DFT results

With DFT (r2SCAN), we obtain for the 10 non-hydroxyl O atoms (those within 4 Å of the defect) at interstitial H (charge -1; as a hydroxyl; nearest metals Zn at 2.4 Å, Ga at 2.5 Å, In at 2.5 Å, In at 2.8 Å and Ga at 3.2 Å) in amorphous InGaZnO4 of low density (5.53 g/cm³) (remark: not checked against measurements; a learned potential made the glass; metals trap two of the electrons, and in HSE06 such forms are almost never as stable as charge +1; includes a lasting rearrangement of the glass; without the cell's charged background, about 0.2 eV higher per unit of positive charge) a site-averaged initial-state O 1s CLBE shift relative to the same sites without the defect of -0.11 eV.